Simulation summary

crystal	system	method	remark	net Co growth per cycle at 100 °C [atoms/nm²]	net Si growth per cycle at 100 °C [atoms/nm²]
thermal ALD of CoSi2 on Co/Si-terminated CoSi2(110) using CoCl2 and then SiH3N(CH3)2	doses: 10 Pa for 2 s then 100 Pa for 10 s, with 5 s purges	a mean-field microkinetic model on optB88-vdW//rev-vdW-DF2 (worse than guessing on published processes)	this model missed its lab check; growth may be false or begin too cold, as the functionals may put it too far downhill; growth from the precursor alone may be false; some by-products' volatility is assumed; saturation is unsure, as dense layers rebuild the surface; self-limited growth, off the film's composition, with solid C favoured	11	1.5